formula, system, functional, remark, log₁₀(k/s⁻¹) at 200 °C, log₁₀(k/s⁻¹) at 300 °C, log₁₀(k/s⁻¹) at 400 °C
O out-diffusion at the Ru(10-11) surface, "the most weakly bound atom of an adsorbed layer of 15.1 O atoms/nm² (10 per cell), with the others left on the surface, from its most stable site 2.15 to 4.3 Å deep to that up to 2.15 Å deep", BEEF-vdW + harmonic transition-state theory on rescaled rev-vdW-DF2 geometries and vibrations, not checked against measurements, 3.3, 5.0, 6.3